PBEsol ΔSCF on r2SCAN+rVV10 geometries predicts that a surface Co atom (bonded to H and 9 Co; level with the adsorbate-free surface's top heavy atom; one of 3 alike) beside reacted HBr (split into Br (on Co) and H (on Co)) on clean Co(0001) (surface coverage 1.19 nm⁻²) (remark: its calibration, in a metal, may not carry over; other products may be lower; about the mean of a spin-split line) has a binding energy of the Co 2p3/2 photoemission line (zero at the Fermi level, calibrated using one measured line) of 778.19 eV.

r2SCAN+rVV10 predicts that the etch step (*N)3SiF + HF(g) + H2O(g) → (*N)2SiF2 + *NH + H2O(g) (HF breaking the Si-N back bond, with H2O as the proton's relay) on NH2/NH-terminated a-Si3N4 (4.3 NH2 nm⁻², 4.3 NH nm⁻²) (at the silicon atom that originally has one 1.61 Å Si-F bond and 1.74, 1.74 and 1.75 Å Si-N bonds, losing the 1.74 Å bond, 1.16 nm² per cell) (remark: not checked against measurements; its edge-sharing tetrahedra may be unusually reactive; one patch of a glass that a learned potential made; one site of one small amorphous model; the surface is metastable, as it has a lower form) has a reaction energy from separated reactants to separated products of -1.23 eV, a final-state energy relative to the separated reactants (products still adsorbed) of -1.90 eV and an E_des of the gaseous product of 0.67 eV.

ωB97M-V//r2SCAN+rVV10 predicts that ScCp3 adsorbed on α-cristobalite SiO2(101) with 4.9 single silanols per nm² (0.61 intact molecules per nm²) (remark: the same calculation in r2SCAN+rVV10 missed its lab check; partly dissociated, with a bond stretched by over 18%) has an Ead (negative values indicate attraction to the surface) of -1.28 eV.

r2SCAN+rVV10 predicts that a C atom (bonded to 3 H and N; one of 2 alike) of intact adsorbed SiMe3(NMe2) on clean W(110) (surface coverage 0.88 nm⁻²) has a length of the shortest carbon–hydrogen bond of 1.09 Å, a longest C–H bond of 1.11 Å, a r(C-N) of 1.48 Å and a vertical distance above the highest heavy atom of the adsorbate-free surface of 2.9 Å.

r2SCAN-D4//ωB97X-D3(BJ) predicts that the gas-phase dissociative electron attachment e⁻ + SiCl2I2 → SiClI2 + Cl⁻ (remark: not checked against measurements) has a thermochemical onset at 0 K of 0.70 eV.

r2SCAN-D4//ωB97X-D3(BJ) gives the gas-phase ion-pair formation e⁻ + ZnHEt → ZnH⁻ + C2H5⁺ + e⁻ (remark: not checked against measurements) a thermochemical onset at 0 K of 10.16 eV.

optB86b-vdW on r2SCAN geometries predicts that Al in an interstitial position (Al_i) in Mo2C (space group Pbcn) (remark: not checked against measurements) has a solution energy of Al relative to bulk Al of 4.35 eV.

PBE0-D3(BJ)//ωB97X-D3(BJ) predicts that the gas-phase protolysis WOCl4 + (CH3)3CNH2 → WO((CH3)3CNH)Cl3 + HCl (remark: the same calculation in ωB97M-V missed its lab check on transition metals' reaction enthalpies) has a ΔHr(T = 298 K) of -17.3 kJ mol⁻¹.

HSE06 on r2SCAN geometries predicts that an In atom (bonded to 5 O; 3.84 Å from the defect) at an O vacancy holding one H (charge -1; as H on metal; the missing O was bonded to 1 In, 1 Ga and 1 Zn; nearest metals Zn at 1.5 Å, Ga at 1.9 Å, In at 2.2 Å, Zn at 2.7 Å and In at 3.1 Å) in InGaZnO4 (amorphous, low density, 5.24 g/cm³) (remark: such values missed their lab check, which had only other elements; a learned potential made the glass; metals trap two of the electrons, and in HSE06 such forms are almost never as stable as charge +1) has an indium-115 quadrupolar coupling C_Q of 267 MHz.

HSE06 + Boltzmann transport with a constant mean free path gives ZrCd (space group P4/nmm) (r2SCAN-relaxed structure) (remark: not checked against measurements) a three-axis-averaged transverse orbital Δρ/ρ(0) at Bℓ = 100 T nm (ℓ the mean free path) of 1.2 %, a three-axis-averaged transverse orbital Δρ/ρ(0) at Bℓ = 1000 T nm (ℓ the mean free path) of 45 %, an orbital LMR at B × MFP = 100 T nm (mean of three axes) of 0.74 % and an orbital LMR at B × MFP = 1000 T nm (mean of three axes) of 17 %.

ωB97X-D3(BJ) gives the protonolysis reaction Rh(CH2CHCH2)3(g) + N2H4(g) → Rh(CH2CHCH2)2(NH2NH)(g) + CH3CHCH2(g) a ΔS‡(298 K, 1 bar) relative to separated reactants on the singlet surface of -179.6 J/(mol K) and a ZPVE term in the enthalpy barrier for the singlet channel with respect to infinitely separated reactants of -6.1 kJ mol⁻¹.

RPBE on r2SCAN geometries predicts that an added Ru atom in a-Ni55W45 (seeded in the largest open-volume sites and relaxed, site-averaged) (remark: not checked against measurements; a learned potential made the glass) has a solution energy relative to bulk Ru of 0.08 eV and a solution energy at the transition state of the lowest-barrier hop (bulk Ru reference) of 2.32 eV.

RPBE//rev-vdW-DF2 gives CH3CHCH* dissociation to CH3CCH* + H* on the HfN(100) surface exposing both Hf and N (remark: the program warned about an electronic state) a barrier height from the adsorbed reactant to the transition state of 1.16 eV.

PBE0-D3(BJ) predicts that the gas-phase reaction RhCp(C2Me2)(CO) → RhCp(CO) + butyne (C2Me2: 2-butyne, butyne: 2-butyne) (remark: not checked against measurements; a ground state's spin is unsure) has a BDE at 298 K of 188.6 kJ mol⁻¹ and a ΔS_rxn at 298 K and 1 bar of 170 J/(mol K).

r2SCAN+rVV10 gives acetylacetone (enol) adsorbed on Mo(110), with half a layer of O in threefold hollows (2×1) (0.89 intact molecules per nm²) (remark: not checked against measurements; at best metastable, as a reacted form is lower in r2SCAN+rVV10) an Ead (negative values indicate attraction to the surface) of -1.28 eV.

RPBE on rescaled r2SCAN geometries predicts that a free-standing 0.72 nm thick (110) film of Al3Sc (space group Pm-3m) (5 atomic layers, both faces Al-terminated, with 4.2 F atoms/nm² adsorbed in an ordered layer on the top face) (remark: not checked against measurements) has an adsorption energy per F atom relative to ½ F2 (negative = bound, no ZPE) of -4.34 eV.

rev-vdW-DF2 gives the reaction C2H6* → C2H5* + H* on Al-terminated θ-CuAl2(001) a TS C···H distance (bond cleavage) of 1.50 Å, an imaginary frequency of the transition state (magnitude, rigid slab) of 1331 cm⁻¹, a Bader charge on the adsorbate in the transition state (net) of -0.86 e and a ZPVE correction to the forward barrier height of -0.16 eV.

scalar-relativistic CCSD(T) predicts that a pair of neutral B and Lu atoms in vacuum (lowest-energy state found, with respect to the isolated atoms) (remark: not checked against measurements; less sure, as one determinant describes the pair poorly) has a pair potential V(r) at r = 2 Å of -1.550 eV.

ωB97M-V//ωB97X-D3(BJ) predicts that gaseous Lu(OH)3 (name: trihydroxolutetium) (remark: not checked against measurements) has a vertical ionization energy of 10.45 eV, an AIE of 9.82 eV, a vertical electron affinity of 0.06 eV, an adiabatic electron affinity of 0.36 eV and an anion VDE of 0.56 eV.

harmonic transition-state theory on RPBE//rev-vdW-DF2 predicts that SiHF2* dissociation to SiF2* + H* on the CoSi2(110) surface exposing both Co and Si has a decadic logarithm of the forward rate coefficient in s⁻¹ at 200 °C of 12.5, a decadic logarithm of the forward rate coefficient in s⁻¹ at 300 °C of 12.6, a decadic logarithm of the forward rate coefficient in s⁻¹ at 400 °C of 12.8 and a log10(k_rev/s⁻¹) at 300 °C, per site at unit coverages of 13.0.

ωB97M-V/C-PCM//B3LYP-D4 gives Si–O scission (cluster: Si(CH3)3-OSiH3, model for: low-k OSG, etchant: aq. NH2O⁻) (3 extra explicit H2O, [etchant] = 1 M, associative pathway) (remark: this method missed its lab check; the change with temperature is unreliable) a log10 of the per-bond transition state theory rate in s⁻¹ at 80 °C in 1 M etchant of 3.5.

DFT (r2SCAN) predicts that Pt on Rh's site at the top of the slip by 1/6[11-2] on (111) in Rh (space group Fm-3m) (remark: not checked against measurements) has a segregation energy at the site closest to the fault plane (negative = bound) of -0.058 eV and a change in fault energy per 1% of sites, estimated for a dilute random solid solution of -1.2 mJ/m².

r2SCAN+rVV10//rev-vdW-DF2 predicts that the transfer of one nitrogen atom from adsorbed MoNCl3 to the Mo/N-terminated β-Mo2N(001) surface to leave adsorbed MoCl3 (remark: the same calculation in rev-vdW-DF2 missed its lab check; a lower path, on which other bonds change too, may exist; a much lower path may exist) has a barrier height from the adsorbed reactant to the transition state of 1.73 eV.

rev-vdW-DF2 predicts that solid Al(C17H32N3)(Me)2 (C17H32N3 has SMILES CCN(CC)C(=NC1CCCCC1)[N-]C1CCCCC1) (molecular crystal, space group C2/c, 2 formula units per primitive cell) (remark: this method missed its lab check on differences between like compounds; melting and decomposition are ignored; this method overstates metal-organics' vapor pressures, on average over tenfold; this functional's sublimation energies depend on the pseudopotentials) has a base-10 logarithm of the vapor pressure in Pa at 25 °C of -6.6, a base-10 logarithm of the vapor pressure in Pa at 150 °C of 0.6, a base-10 logarithm of the vapor pressure in Pa at 200 °C of 2.3, a base-10 logarithm of the vapor pressure in Pa at 250 °C of 3.8 and a sublimation temperature T_sub at a vapour pressure of 1 mmHg of 467 K.